Calculated properties

[HSE06 on r2SCAN geometries] amorphous InGaZnO₄ (a-InGaZnO₄), O atom (bonded to 2 In and 1 Ga; 3.87 Å from the defect) at interstitial H (charge -1; as H on metal; nearest metals Ga at 1.6 Å, Ga at 2.6 Å, In at 2.7 Å, Zn at 2.9 Å and Ga at 3.0 Å) (remark: such values missed their lab check; a learned potential made the glass; usually not the lowest form at this charge): quadrupole coupling C_Q of ¹⁷O = 5.42 MHz